Computed values

Calculations on PtSnS₃Se (space group Pm) with r2SCAN+rVV10 yield a formation energy of -0.54 eV/atom. With GGA-PBEsol, we obtain for ordered Cd₀.₆Zn₀.₄Te (space group I4̄m2) a formation energy of -0.38 eV/atom.